Simulation summary

Cu2Au8Al3 [Cmmm, #65] | r2SCAN | L* 90 | color coordinate a* 2 | b* value 6 | C* (CIELAB color) 7
SmCoSi2 [Cmcm] | r2SCAN | L* 70 | color coordinate a* 0.00 | b* value 1 | C* (CIELAB color) 1
Mg2Pd3Au3 [Pmmm, #47] | r2SCAN | L* 83 | color coordinate a* 0.00 | b* value 4 | C* (CIELAB color) 4
Sc3MgN [Pm-3m, #221] | r2SCAN | L* 72 | color coordinate a* 2 | b* value 6 | C* (CIELAB color) 6